| compound | symmetry | system | theory | remark | result | experimental value |
|---|---|---|---|---|---|---|
| monoclinic Bi$_2$Ti$_2$O$_7$ | C2/m | (110)-oriented surface, 16.7 Å film | HSE06 | - | theoretical bandgap energy 3.7 eV | bulk Bi2Ti2O7 (Fd-3m): band gap = 3.0 eV |
| delafossite ScCuO$_2$ | R-3m | (11-20)-oriented surface, 4.8 Å film | PBEsol | - | VBM depth below vacuum 4.1 eV | - |
| orthorhombic ordered Cd$_{0.75}$Zn$_{0.25}$Se | Amm2 | neutral Zn vacancy defect, 32-atom cell | HSE06 | - | theoretical maximum bandgap in the neighbourhood of the Fermi energy 1.713 eV; theoretical E$_{LUMO}$ − E$_{HOMO}$ 0.000 eV | - |
| cubic CaLaAuZn | F-43m | (110)-oriented surface, 7.7 Å film | HISS+SOC | - | theoretical bandgap energy 0.0 eV | - |
| orthorhombic Ta$_7$W$_5$ | Cmmm | neutral Ta-on-W antisite defect (next to 8 Ta), 24-atom cell, W-rich | PBEsol | - | energy of formation 0.4 eV | - |
| orthorhombic ordered Mg$_{0.75}$Cd$_{0.25}$O | Cmmm | Hg substitutional on Cd, 1 in 4 | HSE06 | - | substitution energy 2.4 eV | - |
| triclinic CsHS$_2$O$_7$ | P-1 | - | HISS+SOC | - | theoretical bandgap energy 8.5 eV | - |
| monoclinic AgFeZr$_2$F$_{11}$ | C2/m | Hf substitutional on Zr, 1 in 4 | HSE06 | doubtful | theoretical maximum bandgap in the neighbourhood of the Fermi energy 3.803 eV | - |
| epsilon-FeSi | P213 | Li substituting for Si, 1 in 16 | PBEsol+DMFT | - | long-time d-shell moment in the paramagnet (maximum over sites) 0.760 μB; highest instantaneous on-site magnetic moment of the d electrons 1.830 μB | - |
| Hf2NiAl3 | P63/mmc | Mo substituting for Hf, 1 in 12 | TASK | - | DOS near E$_F$ (about ±0.4 eV) 0.642 states/eV per atom | - |
| Ga2SeS | - | sheet | MS-B86bl | - | EA 3.6 eV | - |
| PtPd2Ge4 | R-3m | Ni substituting for Pt, 1 in 4 | BEEF-vdW | doubtful: it includes the strain energy of another functional's geometry | substitution energy 0.6 eV | - |